Calculated properties

* wurtzite ZnO in P63mc, K on Zn's site: DD-RSH-CAM (remark: a lower state may be missing; a further charge may be stable; this method missed its lab check) highest stable charge state 1 e, minimum stable charge state -1 e